Crystal  Case  Method  Remark  Result
silicon-I  Se on a lattice site (Se<sub>Si</sub>), charge +1, spin 1/2, about Td symmetry, nucleus: Si with 4 Si at 2.36 Å, 5.83 Å from the atom with the most spin, mean of 12 alike  HSE06  -  N↑ − N↓ in the atom's Voronoi cell 0.006 electrons; s-orbital spin population in the atom's PAW sphere 0.001 electrons; local p-channel spin population (PAW-sphere projection) 0.001 electrons
4H-silicon carbide  Si vacancy neighboring C-site Cl (V<sub>Si</sub>–Cl<sub>C</sub>), 4H polytype, charge +2, spin 3/2, on the hexagonal site of Si and the quasi-cubic site of C, about Cs symmetry, nucleus: Si with 4 C at 1.85 to 1.89 Å, 1.85 Å from the atom with the most spin, mean of 2 alike  DD-PBE0 on HSE06 geometries  a state with opposed spins is lower; the ground state is unsure  N↑ − N↓ in the atom's Voronoi cell 0.011 electrons